At the optB88-vdW level, a neutral copper monovacancy in rhombohedral Ba₂IrCu (R3m, #160) (28-atom supercell, referenced to the pure elements) (remark: doubtful: it includes the strain energy of another functional's geometry) shows an E_f of 1.49 eV.
According to PBEsol, a neutral tin interstitial in hexagonal Sc₃SnN₂ (P6₃/mmc, #194) (supercell of 36 atoms) has a N(E) within ~0.4 eV of E_F of 0.279 states/eV per atom.
At the r2SCAN level, neutral hafnium on the ruthenium site in tetragonal HfRuNiSi₂ (I4̄m2, #119) (supercell of 25 atoms) shows a N(E) within ~0.4 eV of E_F of 0.453 states/eV per atom.
At the PET-OMat-S (machine-learned potential) level, YIr3AlB (P63/mmc) shows a B_0 of 198 GPa.
At the HSE06 level, the (010) surface of SrBiO2Br (P21/m) (8.5 Å film) shows a mean nearest-neighbour distance of 2.355 Å, a film thickness measured between the outermost atomic centers of 6.900 Å and a shortest interatomic distance of 2.030 Å.
At the rVV10 level, triclinic HfTe₃ (P1̄, #2) shows a lattice parameter a of 3.953 Å, a lattice constant b of 6.021 Å, a lattice constant c of 10.26 Å, a density of 7.700 g/cm3, a mean nearest-neighbour distance of 2.939 Å and an average distance between Hf and its 8 nearest neighbours of 3.041 Å.
At the r2SCAN level, the (110) facet of cubic MgIrRhAl (F4̄3m, #216) (thickness t = 8.5 Å) shows a γ_surf of 2.17 J/m^2.
At the r2SCAN level, the (110) facet of cubic Rb₂NaRuF₆ (Fm3̄m, #225) (thickness t = 9.0 Å) shows a total magnetic moment per atom of 0.10 μB/atom.
According to r2SCAN, substitutional tantalum on the vanadium site in quadruple perovskite CaPd₃V₄O₁₂ (substitution level 1/8) has a lattice parameter a of 7.438 Å, an average distance from the dopant site to its 6 nearest neighbors of 1.980 Å and a volume change per atom of 1.983 %.
At the r2SCAN level, tetragonal MgBeSi₂P₄ (I4̄, #82) shows a lattice parameter a of 5.364 Å and a lattice constant c of 10.41 Å.
According to r2SCAN, a neutral manganese monovacancy in rhombohedral Ta₂Mn₃Ge (R3̄m, #166) (supercell of 24 atoms) has a N(E) within ~0.4 eV of E_F of 0.777 states/eV per atom, a spin polarisation of the electronic states near the Fermi level of 2.97 %, a total magnetic moment per cell of 17.46 μ_B and a maximum spin magnetic moment on a single atom of 2.469 μ_B.
According to r2SCAN, Ba substituting for Sr in SrCa2Ga2 (I4/mmm) (1 in 5) has a substitution energy of -0.02 eV.
At the LDA level, Sn2PtSe6 (P-31m) (remark: doubtful: it relaxed to a cell whose proportions differ from the given one's by over 8%) shows a B_0 of 48 GPa.
At the r2SCAN level, a neutral copper monovacancy in cubic SrCu₃O₄ (Pm3̄n, #223) (supercell of 32 atoms) shows a N(E) within ~0.4 eV of E_F of 0.367 states/eV per atom.
At the HSE06 level, substitutional indium on the zinc site (site 2 of 2) in monoclinic Cd₂Zn₃S₅ (C2, #5) (substitution level 1/9) shows a computed max. energy gap near E_F of 2.314 eV and a computed electronic gap between occupied and empty levels of 0.000 eV.
At the HSE06 level, the (010) facet of orthorhombic MnNi₅ (Cmmm, #65) (thickness t = 5.2 Å) shows a N(E) within ~0.2 eV of E_F of 0.225 states/eV per atom, a spin polarisation of the electronic states near the Fermi level of 0.15 % and a maximum spin magnetic moment on a single atom of 3.779 μ_B.
At the LDA level, the (100) facet of monoclinic Hf₂Te₃ (P2₁/m, #11) (thickness t = 13.9 Å) shows an electron work function of 4.52 eV.
At the HSE06 level, the (100) facet of tetragonal ScFeSi (P4/nmm, #129) (thickness t = 7.8 Å) shows a N(E) within ~0.2 eV of E_F of 0.319 states/eV per atom, a spin polarisation of the electronic states near the Fermi level of 3.87 % and a maximum spin magnetic moment on a single atom of 2.359 μ_B.
According to PBEsol, Mo substituting for Ta in Zr2TaWC4 (P2/m) (1 in 4) has a N(E) within ~0.4 eV of E_F of 0.306 states/eV per atom.
At the r²SCAN+SOC level, substitutional silicon on the vanadium site in 211 MAX phase V₂AlC (substitution level 1/16) shows a N(E) within ~0.4 eV of E_F of 0.522 states/eV per atom.
According to r²SCAN+SOC, rhombohedral Ti₄MoC₅ (R3̄m, #166) has a N(E) within ~0.4 eV of E_F of 0.247 states/eV per atom.
At the HSE06 level, W substituting for V in VAl2B2O7 (R32) (1 in 4) (remark: doubtful) shows a computed max. energy gap near E_F of 1.581 eV.
According to OFR2, substitutional phosphorus on the oxygen site (4-fold site) in orthorhombic ZnGeO₃ (Pnma, #62) (substitution level 1/24) has a total magnetic moment per cell of 0.999 μ_B and a maximum spin magnetic moment on a single atom of 0.287 μ_B.
At the PET-OMAD-S (machine-learned potential) level, substitutional germanium on the silicon site (5-fold site) in tetragonal Ca₂Pd₄SnSi₃ (P4̄m2, #115) (substitution level 1/12) shows a substitution energy of 0.24 eV.